Simulation summary

[r²SCAN+D3(BJ)] AlCuRh₂(110) slab in No. 225, 6.3 Å film: calculated band gap = 0.00 eV
[HSE06] Al₅CoCu₂Rh₂ in No. 38: calculated band gap = 0.00 eV